DFT results

According to GGA-PBEsol, Y4SnN2S [P-6m2] has an average DOS within approximately ±0.4 eV of the Fermi level of 0.322 states/eV per atom. According to WC, Al substituting for Zn in Li2ZnSi [P-3m1] (1 in 18) has an average DOS within approximately ±0.4 eV of the Fermi level of 0.082 states/eV per atom. According to HSE06 hybrid DFT, neutral H(i) in TaMoRh3Co3 [#187] (supercell size: 24 atoms) (remark: doubtful: the result may have an error that comes from the set-up or the analysis) has an average DOS within approximately ±0.4 eV of the Fermi level of 0.344 states/eV per atom. At the GGA-PBEsol level, Cl substituting for P (next to 4 Sc, 4 Ti and 1 Zr) in ScZrTi2P2 [I4mm] (1 in 10) shows an average DOS within approximately ±0.4 eV of the Fermi level of 0.655 states/eV per atom. At the GGA-PBEsol level, Ta4W3Ir [#47] shows an average DOS within approximately ±0.4 eV of the Fermi level of 0.519 states/eV per atom. At the GGA-PBEsol level, Co7Si [Fm-3m] shows an average DOS within approximately ±0.4 eV of the Fermi level of 1.376 states/eV per atom, a spin polarisation in the vicinity of the Fermi level of -39.65 % and a highest spin magnetic moment among all atomic sites of 1.524 μ_B. According to r2SCAN meta-GGA, Zr substituting for Am in AmSb [R-3m] (1 in 14) has an average DOS within approximately ±0.4 eV of the Fermi level of 1.711 states/eV per atom, a spin polarisation in the vicinity of the Fermi level of 7.73 %, a total spin magnetic moment of the cell of 6.594 μ_B and a highest spin magnetic moment among all atomic sites of 6.507 μ_B. At the r2SCAN meta-GGA level, RhCu6Ag2 [Imm2] shows an average DOS within approximately ±0.4 eV of the Fermi level of 0.428 states/eV per atom and a mixing enthalpy with respect to I4/mmm RhCu8 and I4/mmm RhAg8 of 76.76 meV/atom. According to r2SCAN meta-GGA, neutral V(Pd) (site 1 of 4) in Pd9Cu2Zn [#123] (supercell size: 48 atoms) has an average DOS within approximately ±0.4 eV of the Fermi level of 0.856 states/eV per atom. According to r2SCAN meta-GGA, Sn3Si5Ge8 [R3m] has an average DOS within approximately ±0.4 eV of the Fermi level of 0.051 states/eV per atom. At the OFR2 level, La2Ru2Al [Immm] shows an average DOS within approximately ±0.4 eV of the Fermi level of 0.694 states/eV per atom. At the r2SCAN+SOC level, a Bi substitutional in Al [I4/mmm] (1/36 substitution) shows an average DOS within approximately ±0.4 eV of the Fermi level of 0.368 states/eV per atom.